Computed values

[r²SCAN+rVV10 on r²SCAN geometries] cubic Ir [Fm3̄m], decohesion at a (111) layer of selenium atoms substituting for iridium, Se areal density 3.91 nm⁻², i.e. 1 per 4 in-plane primitive cells, uncharged cell, interlayer spacing 2.22 Å at the cut (remark: the same calculation in r2SCAN missed its lab check): change in relaxed cleavage energy per selenium atom (energy of segregation from the crystal to the cleaved surface, negative means embrittlement) = -2.94 eV, relaxed (W_sep − W_sep,pure)/W_sep,pure = -31.2 %